First-principles data

Calculations on an O atom (bonded to 3 Ga; 2.70 Å from the defect) at an O vacancy (charge 0; the missing O was bonded to 2 Ga and 1 Zn; nearest metals Ga at 1.5 Å, Ga at 1.5 Å, Zn at 2.1 Å, Zn at 3.0 Å and Zn at 3.4 Å) in a-Ga-Zn-O (cation ratio Ga:Zn = 1:5) with HSE06 on r²SCAN geometries (remark: such values missed their lab check; a learned potential made the glass) yield a ¹⁷O QCC (C_Q) of 6.28 MHz.
With HSE06 on r²SCAN geometries, we obtain for an O atom (bonded to 1 Ga and 2 Zn; 3.40 Å from the defect) at an O vacancy (charge 0; the missing O was bonded to 2 Ga and 1 Zn; nearest metals Ga at 1.5 Å, Ga at 1.6 Å, Zn at 2.3 Å, Zn at 3.3 Å and Ga at 3.6 Å) in amorphous Ga-Zn oxide (Ga:Zn = 1:1) (remark: such values missed their lab check; a learned potential made the glass; the sign means little, as η is near 1) a ¹⁷O QCC (C_Q) of 4.62 MHz.
Calculations on an O atom (bonded to 1 In and 2 Ga; 2.57 Å from the defect) at an O vacancy holding one H (charge -1; as H on metal; the missing O was bonded to 3 Ga; nearest metals Ga at 1.9 Å, Ga at 2.2 Å, Ga at 2.5 Å, Ga at 2.5 Å and Ga at 2.9 Å) in a-In-Ga-O (cation ratio In:Ga = 1:2) with LAK on r²SCAN geometries (remark: such values missed their lab check; a learned potential made the glass; metals trap two of the electrons, and in HSE06 such forms are almost never as stable as charge +1; includes a lasting rearrangement of the glass) yield a ¹⁷O QCC (C_Q) of 4.11 MHz.
Calculations on an O atom (bonded to 1 In and 2 Ga; 3.58 Å from the defect) at interstitial H (charge -1; as a hydroxyl; nearest metals Ga at 2.4 Å, Ga at 2.5 Å, In at 2.6 Å, Ga at 2.7 Å and In at 2.9 Å) in a-InGaZnO (In:Ga:Zn = 2:3:1) with r2SCAN (remark: such values missed their lab check; a learned potential made the glass; it may ionize in a larger cell; metals trap two of the electrons, and in HSE06 such forms are almost never as stable as charge +1) yield a ¹⁷O QCC (C_Q) of 4.39 MHz and an electric field gradient asymmetry parameter of 0.59.
Calculations on an O atom (bonded to 3 Ga; 3.93 Å from the defect) at interstitial H (charge -1; as a hydroxyl; nearest metals Ga at 2.4 Å, Ga at 2.5 Å, Ga at 2.8 Å, Ga at 3.0 Å and Ga at 3.0 Å) in Ga<sub>2</sub>O<sub>3</sub> (amorphous) with HSE06 on r²SCAN geometries (remark: such values missed their lab check; a learned potential made the glass; metals trap two of the electrons; includes a lasting rearrangement of the glass) yield a ¹⁷O QCC (C_Q) of 4.93 MHz.
With LAK on r²SCAN geometries, we obtain for an O atom (bonded to 3 In and 1 Ga; 3.77 Å from the defect) at an O vacancy (charge 0; the missing O was bonded to 3 In and 1 Ga; nearest metals In at 2.0 Å, In at 2.1 Å, In at 2.1 Å, Ga at 2.3 Å and Ga at 4.0 Å) in a-In-Ga-O (cation ratio In:Ga = 2:1) (remark: such values missed their lab check; a learned potential made the glass; it may ionize in a larger cell) a ¹⁷O QCC (C_Q) of 2.51 MHz.
Calculations on an O atom (bonded to 1 In and 2 Ga at 1.81 to 2.38 Å) in a-InGaZnO (In:Ga:Zn = 1:4:1) (pristine, quenched model 8) with r²SCAN with semicore states (remark: such values missed their lab check; a learned potential made the glass) yield a ¹⁷O QCC (C_Q) of 4.28 MHz.
With r2SCAN, we obtain for an O atom (bonded to 2 Ga and 1 Zn; 2.38 Å from the defect) at an O vacancy holding two H (charge +2; as one H on metal and a hydroxyl; the missing O was bonded to 3 Ga; nearest metals Ga at 1.8 Å, Ga at 2.0 Å, Ga at 2.2 Å, Ga at 3.1 Å and Zn at 3.6 Å) in a-Ga-Zn-O (cation ratio Ga:Zn = 5:1) (remark: such values missed their lab check; a learned potential made the glass) a ¹⁷O QCC (C_Q) of 5.34 MHz and an electric field gradient asymmetry parameter of 0.56.